Computed values

[rVV10] ReMoTaSe₆ [Cm, No. 8] (remark: doubtful): average electron effective mass = 1.01 m_0
[r²SCAN] AlInPSb [Cc, No. 9] (remark: doubtful): average electron effective mass = 0.20 m_0
[r2SCAN+SOC] GaIn₃P₃Sb [Amm2, No. 38]: average electron effective mass = 0.06 m_0
[rVV10] RhCoTe₂Br₂ [Pm, No. 6] (remark: doubtful): average electron effective mass = 0.75 m_0
[DFT-LDA] Ac₄O₄BrCl₃ [I4mm, No. 107]: average electron effective mass = 0.52 m_0
[r²SCAN] zircon-type ScVO4 [I41/amd]: average electron effective mass = 1.11 m_0
[DFT-LDA] CsRbIn2As2O [Cm]: average electron effective mass = 0.14 m_0
[WC] ZnP2 [Pna21]: average electron effective mass = 0.52 m_0